Simulation summary

We ran r2SCAN on YBSe3 (space group P21/c) and found that its distance to the next valence band is 0.04 eV.
When Ba₃PrInS₆ (space group No. 167) is calculated with r²SCAN+rVV10, the distance to the next valence band is 0.00 eV.